Calculated properties

Task: estimate the PBEsol result for As replacing Sn (As_Sn) in trigonal ordered Si0.5Ge0.375Sn0.125 in P3m1 (1 out of 4).
Answer: substitutional energy 0.02 eV

Q: What does PET-OMAD-S (machine-learned potential) give for Ti replacing Sc (Ti_Sc) (site 3 of 3) in tetragonal ordered Sc3In0.5Al0.5C in P4/mmm (1 out of 18)?
A: The substitutional energy is 0.18 eV.

Task: estimate the LDA result for As replacing Se (As_Se) (next to 3 Mo) in trigonal ordered W0.5Mo0.5SeTe in P3m1 (1 out of 8) (remark: doubtful: it includes the strain energy of another functional's geometry).
Answer: substitutional energy 1.24 eV

Task: estimate the PBE result for S substituting for Sb in Na9Sb2P in C2/m (1 in 4) (remark: doubtful: it includes the strain energy of another functional's geometry).
Answer: substitutional energy -0.31 eV

Q: What does PBE give for Mg replacing Ga (Mg_Ga) in tetragonal ordered Ga0.5Al0.5P in P-4m2 (1 out of 8) (remark: doubtful)?
A: The substitutional energy is 0.70 eV.

Task: estimate the PET-MAD-S 1.6 (machine-learned potential) result for N replacing S (N_S) (next to 3 Cd and 1 Zn) in orthorhombic ordered Cd0.75Zn0.25Se0.25S0.75 in Pmm2 (1 out of 12).
Answer: substitutional energy 3.39 eV

Task: estimate the PBE result for substitutional Ag (Ag_Pd) in face-centered cubic palladium (1 out of 27).
Answer: substitutional energy -0.04 eV

Task: estimate the r²SCAN result for Ge replacing Bi (Ge_Bi) (site 2 of 3) in a sheet of In2SbBi (1 out of 6) (remark: doubtful: it includes the strain energy of another functional's geometry).
Answer: substitutional energy 1.03 eV

Q: What does MACE-MPA-0 (machine-learned potential) give for Se replacing As (Se_As) (next to 2 Hf and 4 Mo) in orthorhombic MoHfAs2 in Imm2 (1 out of 18)?
A: The substitutional energy is 0.24 eV.

Q: What does r²SCAN give for Si substituting for As in Pd5CdAs in P4/mmm (1 in 4)?
A: The substitutional energy is -0.51 eV.

Q: What does LDA give for Se replacing S (Se_S) (site 4 of 4) in orthorhombic ReMo3S8 in Pmm2 (1 out of 16) (remark: doubtful: it includes the strain energy of another functional's geometry)?
A: The substitutional energy is 0.56 eV.

Q: What does PBE give for Al replacing Si (Al_Si) in FeSi-type ruthenium monosilicide in P213 (1 out of 16) (remark: doubtful: it includes the strain energy of another functional's geometry)?
A: The substitutional energy is 0.06 eV.

Q: What does PBE give for In replacing Ge (In_Ge) (4-fold site) in orthorhombic Be2CaGe2 in Cmme (1 out of 12)?
A: The substitutional energy is 0.70 eV.

Task: estimate the PBEsol result for substitutional Cu (Cu_Fe) in cubic Fe (iron) in Fm-3m (1 out of 27) (remark: doubtful: the cells may be in different spin or electronic states, so their differences needn't come from the stated change).
Answer: substitutional energy 0.48 eV

Task: estimate the SevenNet-0 (machine-learned potential) result for Mg replacing Al (Mg_Al) (site 3 of 5) in trigonal Al5InN6 in P3m1 (1 out of 20).
Answer: substitutional energy 2.30 eV

Q: What does PBEsol give for Al replacing Ge (Al_Ge) in monoclinic ordered Ge0.25Si0.75 in C2/m (1 out of 8)?
A: The substitutional energy is 0.82 eV.